Relaxed structures from a DFT study of Mn on B's site at the P core of the 30° Shockley partial in BP (F-43m)

They can include metastable forms and reference structures, such as a clean host or a free molecule. Learned potentials proposed many of the starting structures, and made any amorphous part.

The defect in the dipole's cell (B287MnP288, net moment 4 μB), relaxed in r2SCAN:
576
Lattice="17.1489 -15.7539 0.7958 16.2748 15.7539 -0.6512 0 0 12.8304" pbc="T T T"
B 10.001 5.554 -0.21
P 10.004 7.544 -0.246
B 11.878 8.191 -0.154
B 22.995 8.185 -0.196
P 13.771 4.909 -0.094
P 19.336 4.908 -0.08
B 15.625 5.56 -0.077
B 21.173 5.57 -0.124
P 15.607 7.523 -0.092
P 21.155 7.522 -0.135
B 17.46 8.172 -0.09
P 17.463 10.133 -0.071
P 11.893 10.168 -0.137
B 13.768 10.808 -0.078
B 19.311 10.779 -0.09
P 11.961 2.28 -0.041
P 17.546 2.288 -0.006
B 13.815 2.945 -0.03
B 19.38 2.949 -0.035
P 19.33 12.737 -0.044
P 13.814 12.775 -0.016
B 15.687 13.429 0.006
P 15.793 -0.334 0.096
B 12.118 0.316 0.099
B 17.622 0.324 0.072
P 14.046 -2.96 0.196
B 21.469 -2.277 0.212
P 10.323 -0.367 0.172
B 10.364 -2.347 0.257
B 8.578 -5.031 0.381
B 25.288 -4.855 0.445
P 8.577 -3.12 0.379
P 25.292 -2.854 0.405
P 6.719 -5.635 0.467
B 4.889 -2.378 0.555
B 27.21 -2.249 0.726
P 4.917 -0.399 0.666
B 3.15 0.323 0.76
P 32.96 -0.337 0.917
P 3.294 2.31 0.897
B 5.149 2.958 0.94
B 31.146 0.336 0.963
P 27.365 -0.281 1.086
P 5.288 4.932 1.078
B 27.599 3.023 1.226
B 7.166 5.622 1.214
P 27.619 4.964 1.256
B 9.07 8.228 1.319
P 25.768 2.395 1.411
P 10.964 4.914 1.433
B 23.935 5.606 1.374
P 23.924 7.545 1.38
P 9.131 2.238 1.451
B 10.99 2.939 1.532
B 22.142 2.966 1.507
P 16.561 4.905 1.537
P 22.106 4.925 1.467
B 12.828 5.565 1.488
B 18.406 5.559 1.524
P 12.816 7.539 1.468
P 18.386 7.518 1.51
B 14.68 8.183 1.506
B 20.231 8.169 1.481
P 20.229 10.122 1.496
P 14.69 10.151 1.528
B 16.55 10.799 1.543
P 7.647 -0.547 1.594
B 20.406 0.334 1.645
P 14.768 2.286 1.593
P 20.318 2.297 1.568
B 16.61 2.943 1.585
P 16.589 12.764 1.599
B 18.446 13.418 1.589
P 14.962 -13.434 1.747
B 16.816 -12.772 1.734
P 13.028 -0.345 1.728
P 18.576 -0.329 1.678
P 24.075 -0.273 1.668
B 14.857 0.322 1.691
P 16.863 -10.807 1.797
B 18.723 -10.153 1.811
P 18.742 -8.185 1.841
B 15.035 -7.531 1.841
P 15.021 -5.572 1.834
B 16.865 -4.914 1.822
P 16.824 -2.951 1.78
B 13.113 -2.309 1.798
B 18.666 -2.293 1.775
B 9.359 0.288 1.754
B 13.185 -10.141 1.85
P 13.191 -8.188 1.871
B 20.604 -7.531 1.879
P 20.599 -5.56 1.868
B 11.32 -4.944 1.89
B 22.459 -4.893 1.926
P 11.29 -2.986 1.858
P 22.429 -2.923 1.863
B 24.282 -2.229 1.921
P 24.336 -8.165 2
B 9.498 -7.567 1.969
P 9.491 -5.625 1.977
B 7.642 -2.443 1.966
B 25.762 0.537 1.986
P 26.233 -5.538 2.093
B 5.797 -4.989 2.093
P 5.803 -3.048 2.121
B 5.935 0.222 2.227
B 28.118 -4.914 2.251
P 28.154 -2.943 2.318
B 30.056 -2.311 2.391
P 2.258 -0.347 2.361
B 0.444 0.33 2.41
P 5.969 2.15 2.46
P 30.242 -0.332 2.554
B 28.464 0.339 2.632
P 28.511 2.333 2.774
P 8.155 5.079 2.841
B 26.699 5.615 2.881
B 24.839 3.115 2.978
P 24.84 5.014 2.972
B 10.039 5.614 2.993
P 10.032 7.581 2.963
B 23.001 8.177 3.011
P 23.057 2.334 3.115
P 13.771 4.907 3.114
P 19.34 4.908 3.127
B 15.625 5.56 3.131
B 21.179 5.568 3.083
P 15.609 7.525 3.115
P 21.159 7.522 3.072
B 11.893 8.217 3.057
B 17.462 8.175 3.118
P 17.469 10.138 3.137
P 11.901 10.185 3.075
B 13.772 10.817 3.134
B 19.321 10.787 3.118
B 23.09 0.356 3.219
P 11.979 2.273 3.171
P 17.553 2.288 3.199
B 13.825 2.94 3.174
B 19.386 2.947 3.171
P 19.354 12.749 3.166
P 13.812 12.781 3.197
B 15.682 13.432 3.22
P 17.717 -13.439 3.329
B 19.589 -12.778 3.342
P 15.81 -0.334 3.299
P 21.303 -0.314 3.284
B 12.073 0.307 3.321
B 17.641 0.325 3.275
Mn 7.925 2.874 3.254
B 14.07 -12.761 3.38
P 14.1 -10.801 3.433
P 19.644 -10.811 3.415
B 15.949 -10.148 3.414
P 15.96 -8.185 3.44
B 17.812 -7.531 3.442
P 17.801 -5.567 3.434
B 14.091 -4.922 3.439
P 14.052 -2.961 3.401
P 19.612 -2.947 3.403
B 15.885 -2.298 3.374
B 21.457 -2.276 3.424
P 10.241 -0.39 3.403
B 21.517 -10.161 3.47
P 10.427 -8.203 3.548
P 21.542 -8.184 3.499
B 12.266 -7.539 3.487
P 12.255 -5.587 3.482
B 19.653 -4.911 3.454
B 10.357 -2.342 3.465
B 23.411 -7.524 3.592
P 23.418 -5.539 3.565
B 8.554 -4.965 3.593
P 8.54 -3.004 3.593
P 25.304 -2.868 3.607
P 6.717 -5.629 3.676
B 25.294 -4.863 3.652
B 4.934 -2.369 3.778
B 27.234 -2.262 3.917
P 5.061 -0.396 3.875
B 25.799 0.532 3.873
B 3.239 0.314 3.957
P 32.94 -0.336 4.149
P 3.364 2.297 4.142
P 27.477 -0.295 4.186
B 31.121 0.335 4.199
B 5.269 2.936 4.184
P 5.314 4.923 4.276
B 27.613 3.029 4.404
P 25.792 2.39 4.476
P 27.624 4.967 4.455
B 7.189 5.589 4.454
B 9.073 8.226 4.533
P 10.969 4.898 4.644
B 23.933 5.608 4.607
P 23.924 7.546 4.604
B 22.137 2.968 4.724
P 16.563 4.906 4.744
P 22.104 4.926 4.683
B 12.83 5.562 4.698
B 18.407 5.559 4.73
P 12.819 7.536 4.675
P 18.387 7.518 4.717
B 14.682 8.182 4.715
B 20.231 8.169 4.688
P 14.693 10.15 4.734
P 20.229 10.122 4.706
P 24.18 -0.267 4.765
P 9.334 2.11 4.832
P 14.777 2.285 4.802
P 20.314 2.297 4.785
B 11.093 2.916 4.776
B 16.615 2.943 4.792
B 16.554 10.799 4.75
P 16.594 12.764 4.803
B 18.452 13.421 4.792
P 13.05 -0.348 4.918
P 18.566 -0.329 4.902
B 14.872 0.321 4.887
B 20.389 0.333 4.876
P 14.958 -13.434 4.962
B 16.815 -12.771 4.95
P 16.863 -10.806 5.008
B 18.725 -10.152 5.022
P 18.744 -8.184 5.049
B 15.035 -7.53 5.049
P 15.021 -5.571 5.043
B 16.864 -4.914 5.031
P 16.822 -2.952 4.99
B 13.119 -2.312 5.001
B 18.663 -2.293 4.987
B 13.188 -10.138 5.055
P 13.192 -8.186 5.078
B 20.607 -7.53 5.089
P 20.603 -5.557 5.076
B 11.324 -4.947 5.093
B 22.465 -4.889 5.134
P 11.297 -2.992 5.061
P 22.44 -2.914 5.067
B 24.306 -2.222 5.113
B 9.354 0.201 5.078
P 24.348 -8.181 5.241
B 9.498 -7.568 5.165
P 9.493 -5.628 5.165
P 26.231 -5.537 5.307
B 5.796 -4.993 5.308
B 7.63 -2.437 5.269
P 5.802 -3.053 5.353
B 28.113 -4.909 5.465
P 28.144 -2.934 5.536
B 5.931 0.303 5.527
B 30.041 -2.305 5.607
P 2.289 -0.346 5.55
B 0.473 0.331 5.601
P 7.633 -0.547 5.681
P 30.156 -0.322 5.79
P 6.214 2.259 5.814
B 28.312 0.362 5.871
P 28.466 2.338 5.986
P 8.144 4.873 6.101
B 26.704 5.605 6.087
B 8.163 2.863 6.178
B 24.901 2.962 6.176
P 24.872 4.933 6.175
B 10.014 5.553 6.205
P 10.009 7.543 6.169
B 22.995 8.184 6.22
P 23.081 2.315 6.316
P 13.781 4.909 6.325
P 19.336 4.909 6.335
B 15.631 5.563 6.34
B 21.173 5.57 6.291
P 15.611 7.527 6.324
P 21.156 7.522 6.281
B 11.881 8.192 6.262
B 17.464 8.176 6.326
P 17.468 10.139 6.345
P 11.894 10.168 6.279
B 13.769 10.808 6.338
B 19.319 10.788 6.326
B 23.225 0.36 6.4
P 12.034 2.274 6.397
P 17.549 2.288 6.411
B 13.858 2.943 6.402
B 19.38 2.949 6.381
P 13.814 12.775 6.399
P 19.343 12.751 6.375
B 15.687 13.43 6.422
P 17.73 -13.439 6.532
P 15.796 -0.335 6.512
P 21.375 -0.316 6.472
B 12.15 0.302 6.52
B 17.623 0.324 6.488
B 14.049 -12.768 6.59
B 19.6 -12.778 6.551
P 14.092 -10.805 6.642
P 19.653 -10.811 6.619
B 15.945 -10.15 6.622
P 15.959 -8.186 6.647
B 17.812 -7.531 6.65
P 17.802 -5.566 6.642
B 14.087 -4.922 6.649
P 14.048 -2.961 6.612
P 19.617 -2.943 6.609
B 15.881 -2.298 6.584
B 21.468 -2.277 6.629
P 10.373 -0.423 6.619
B 21.53 -10.17 6.675
P 21.547 -8.188 6.705
B 12.264 -7.542 6.696
P 12.25 -5.588 6.693
B 19.656 -4.909 6.661
B 10.386 -2.378 6.69
P 10.422 -8.202 6.755
B 23.413 -7.519 6.807
P 23.416 -5.535 6.777
B 8.58 -5.035 6.798
P 8.586 -3.125 6.799
P 25.292 -2.855 6.822
P 6.721 -5.636 6.884
B 25.289 -4.857 6.864
B 4.908 -2.352 6.982
B 27.209 -2.25 7.143
P 4.963 -0.355 7.103
B 3.178 0.33 7.187
P 32.961 -0.337 7.333
B 31.147 0.336 7.379
P 3.367 2.308 7.351
B 5.273 2.953 7.416
P 27.364 -0.281 7.502
P 5.31 4.923 7.497
B 27.596 3.023 7.64
P 27.618 4.964 7.67
B 7.193 5.549 7.658
B 9.07 8.215 7.737
P 25.766 2.395 7.825
P 10.967 4.901 7.848
B 23.935 5.605 7.789
P 23.924 7.543 7.795
P 9.156 2.234 7.885
B 11.017 2.927 7.929
B 22.142 2.966 7.922
P 22.106 4.924 7.882
B 12.829 5.562 7.905
B 18.408 5.56 7.94
P 12.815 7.534 7.883
P 18.388 7.519 7.926
B 14.679 8.182 7.923
B 20.233 8.171 7.896
P 14.689 10.149 7.943
P 20.231 10.124 7.911
P 7.676 -0.551 8.018
P 14.785 2.286 8.022
P 20.318 2.297 7.985
B 16.62 2.943 8.01
P 16.565 4.906 7.954
B 16.551 10.799 7.958
P 16.589 12.765 8.013
B 18.446 13.422 8.003
P 18.576 -0.329 8.094
P 24.074 -0.272 8.084
B 14.867 0.321 8.114
B 20.405 0.334 8.061
P 14.963 -13.434 8.162
B 16.819 -12.771 8.151
P 16.866 -10.807 8.212
B 18.728 -10.153 8.226
B 16.865 -4.913 8.238
P 16.824 -2.951 8.197
B 13.119 -2.313 8.219
B 18.666 -2.292 8.191
P 13.041 -0.349 8.152
B 9.39 0.277 8.155
B 13.184 -10.141 8.265
P 13.19 -8.188 8.287
P 18.744 -8.186 8.256
B 15.034 -7.53 8.256
B 20.607 -7.534 8.295
P 15.021 -5.571 8.251
P 20.6 -5.561 8.283
B 11.325 -4.953 8.314
B 22.459 -4.892 8.344
P 11.299 -3.001 8.287
P 22.428 -2.922 8.28
B 24.282 -2.229 8.337
P 24.354 -8.207 8.437
B 9.498 -7.569 8.385
P 9.493 -5.628 8.394
B 7.65 -2.446 8.386
B 25.761 0.537 8.401
P 26.232 -5.546 8.511
B 5.799 -4.987 8.509
P 5.81 -3.043 8.539
B 28.116 -4.919 8.667
P 28.152 -2.947 8.733
B 6.025 0.291 8.681
B 30.054 -2.313 8.806
P 2.265 -0.344 8.775
B 0.447 0.33 8.823
P 30.239 -0.334 8.968
B 28.462 0.339 9.046
P 6.214 2.257 9.023
P 28.508 2.333 9.187
P 8.133 4.871 9.316
B 26.699 5.614 9.297
B 8.131 2.866 9.379
B 24.839 3.114 9.393
P 24.84 5.013 9.388
B 10.006 5.549 9.412
P 10.004 7.541 9.377
B 23.002 8.176 9.426
P 23.057 2.334 9.53
P 13.77 4.906 9.531
P 19.342 4.908 9.543
B 15.625 5.56 9.547
B 21.18 5.568 9.498
P 15.608 7.524 9.531
P 21.159 7.521 9.487
B 11.876 8.191 9.471
B 17.462 8.176 9.533
P 11.89 10.169 9.489
B 13.765 10.808 9.548
B 19.322 10.789 9.532
B 23.09 0.356 9.635
P 11.963 2.274 9.584
P 17.557 2.288 9.62
B 13.817 2.94 9.594
B 19.389 2.947 9.59
P 17.469 10.139 9.551
P 13.806 12.775 9.611
P 19.354 12.753 9.578
B 15.678 13.429 9.633
P 17.721 -13.438 9.739
P 15.812 -0.334 9.72
P 21.303 -0.313 9.699
B 12.069 0.311 9.739
B 17.643 0.325 9.694
B 14.066 -12.761 9.791
B 19.597 -12.776 9.757
P 14.099 -10.801 9.847
P 19.649 -10.81 9.829
B 15.947 -10.147 9.827
P 17.8 -5.566 9.849
P 14.054 -2.962 9.822
P 19.612 -2.946 9.818
B 15.887 -2.298 9.792
B 21.456 -2.274 9.838
P 10.234 -0.379 9.816
B 21.524 -10.166 9.887
P 15.959 -8.185 9.854
P 21.544 -8.188 9.914
B 12.267 -7.542 9.906
B 17.811 -7.53 9.855
P 12.256 -5.591 9.903
B 14.091 -4.922 9.858
B 19.652 -4.911 9.867
B 10.353 -2.337 9.884
P 10.428 -8.204 9.964
B 23.415 -7.534 10.007
P 23.419 -5.544 9.978
B 8.554 -4.968 10.01
P 8.54 -3.008 10.011
P 25.304 -2.87 10.022
P 6.718 -5.631 10.091
B 25.294 -4.866 10.067
B 4.936 -2.357 10.186
B 27.233 -2.264 10.332
P 5.072 -0.378 10.287
B 25.798 0.532 10.288
B 3.24 0.318 10.367
P 27.476 -0.296 10.6
P 32.935 -0.338 10.559
B 31.117 0.334 10.61
P 3.361 2.301 10.55
B 5.259 2.942 10.616
P 5.305 4.92 10.704
B 27.613 3.029 10.819
P 25.792 2.389 10.891
P 27.624 4.966 10.87
B 7.185 5.556 10.867
B 9.067 8.217 10.946
B 23.934 5.607 11.023
P 23.924 7.546 11.02
P 9.109 2.232 11.093
B 10.984 2.922 11.14
B 22.139 2.968 11.141
P 10.955 4.898 11.057
P 22.105 4.926 11.099
B 12.822 5.558 11.113
B 18.406 5.558 11.145
P 12.812 7.53 11.09
P 18.385 7.517 11.132
B 14.677 8.179 11.129
B 20.23 8.167 11.102
P 14.689 10.146 11.149
P 20.226 10.119 11.119
P 24.18 -0.267 11.179
P 14.765 2.287 11.217
P 20.317 2.297 11.202
B 16.609 2.943 11.21
P 16.562 4.905 11.159
B 16.55 10.796 11.164
P 16.589 12.761 11.216
B 18.445 13.417 11.203
P 13.039 -0.342 11.337
P 18.568 -0.329 11.319
B 14.864 0.323 11.305
B 20.39 0.334 11.292
P 14.951 -13.434 11.371
B 16.803 -12.77 11.355
P 16.86 -10.806 11.419
B 18.721 -10.148 11.432
B 16.865 -4.914 11.447
P 16.823 -2.952 11.407
B 13.115 -2.307 11.418
B 18.664 -2.293 11.402
B 9.271 0.278 11.424
B 13.188 -10.14 11.471
P 13.192 -8.188 11.495
P 18.741 -8.182 11.461
B 15.035 -7.531 11.465
B 20.604 -7.527 11.5
P 15.021 -5.572 11.46
P 20.602 -5.555 11.488
B 11.322 -4.943 11.51
B 22.464 -4.885 11.543
P 11.292 -2.983 11.477
P 22.439 -2.912 11.479
B 24.305 -2.221 11.526
P 24.349 -8.202 11.644
B 9.499 -7.568 11.581
P 9.493 -5.628 11.581
P 26.229 -5.543 11.72
B 5.793 -4.996 11.718
B 7.62 -2.438 11.681
P 5.794 -3.059 11.76
B 28.11 -4.914 11.879
P 28.143 -2.937 11.95
B 30.039 -2.307 12.021
P 2.276 -0.35 11.955
B 0.464 0.33 12.008
B 5.899 0.3 11.954
P 7.605 -0.545 12.086
P 30.155 -0.323 12.204
P 6.16 2.265 12.238
B 28.312 0.362 12.285
P 28.466 2.338 12.4
P 8.119 4.889 12.525
B 26.704 5.605 12.503
B 8.095 2.888 12.592
B 24.902 2.962 12.592
P 24.873 4.933 12.59
P 23.083 2.315 12.731
B 23.226 0.36 12.816
P 17.707 -13.437 12.931
B 19.559 -12.775 12.94
P 21.377 -0.316 12.887
B 14.049 -12.768 13.004
P 19.64 -10.808 13.029
B 15.944 -10.15 13.036
P 19.618 -2.943 13.024
B 15.88 -2.298 12.998
P 14.092 -10.806 13.057
B 21.515 -10.16 13.09
P 15.959 -8.187 13.062
P 21.539 -8.181 13.116
B 12.264 -7.541 13.111
B 17.812 -7.531 13.064
P 12.249 -5.586 13.107
P 17.802 -5.566 13.057
B 14.086 -4.921 13.064
B 19.656 -4.909 13.075
P 10.422 -8.202 13.171
B 23.405 -7.508 13.202
P 23.412 -5.529 13.179
